Simulation summary

PBEsol gives the strontium palladium platinum arsenide Sr₂PdPtAs₂ (Pc, No. 7) a K_0 of 82 GPa.
PBEsol gives the molybdenum arsenide Mo₃As (Pm3̄n, No. 223) a lowest q = 0 optical phonon frequency ν_opt (minus sign if imaginary) of 97.11 cm⁻¹, an electron-phonon coupling strength λ of 0.741 and an electron mean free path at 300 K of 3.832 nm.
AM05 gives AgBS₂ (I4̄2d, No. 122) a hole effective mass (harmonic mean over directions) of 0.768 mₑ.
PBEsol predicts that the magnesium tin mercury telluride MgSn₂HgTe₄ (P2/m, No. 10) has a lowest q = 0 optical phonon frequency ν_opt (minus sign if imaginary) of 29.36 cm⁻¹.
r2SCAN gives Ni₂AuGa intermetallic (P4/mmm, No. 123) (-2.4% biaxial strain in the (001) plane) a near-Fermi-level density of states (DOS, window half-width ≈ 0.2 eV) of 0.417 states/eV per atom, a mean Fermi speed of 2.084 10⁵ m/s, an energy relative to the unstrained structure of 9.537 meV per atom and a ⟨σ_∥⟩ (tension positive) of -5.290 GPa.
PET-MAD-S 1.6 (machine-learned potential) gives V₅Zn intermetallic (Cmmm, No. 65) a volume per atom of 13 Å^3/atom.
r2SCAN predicts that B₅P₃Sb₂ (R3m, No. 160) (+2% biaxial strain in the (0001) plane) has a theoretical energy gap of 0.4 eV.
r2SCAN predicts that the cerium aluminum nitride Ce₃AlN (Pm3̄m, No. 221) has a total magnetic moment per atom of 0.6 μ_B/atom.
BEEF-vdW predicts that CdSn2Se2Te (P3m1) has a near-Fermi-level density of states (DOS, window half-width ≈ 0.2 eV) of 0.026 states/eV per atom.
LDA gives Ba2AlAu (Amm2) a volume per atom of 32 Å^3/atom.
r2SCAN gives Cd₆S₅Se (P3̄m1, No. 164) a theoretical energy gap of 0.3 eV.
OFR2 predicts that ZrSn2Ga (I4/mmm) has a volume per atom of 21 Å^3/atom.